HSE06 gives Li₆Nb₂O₆P (No. 1) (near configuration) a calculated highest occupied to lowest unoccupied eigenvalue gap of 1.476 eV.

r2SCAN predicts that Re substituting for Ta in Ta2O5 (Cmmm) (1 in 8) has a calculated highest occupied to lowest unoccupied eigenvalue gap of 0.000 eV.

M06-SX predicts that Br₂FeH₄O₂ (No. 12) has a calculated highest occupied to lowest unoccupied eigenvalue gap of 4.530 eV and a maximum local spin moment of 3.707 Bohr magnetons.

r2SCAN+rVV10 predicts that Cl substituting for S (site 3 of 4) in WSnS4 (P-3m1) (1 in 24) has a calculated highest occupied to lowest unoccupied eigenvalue gap of 0.000 eV.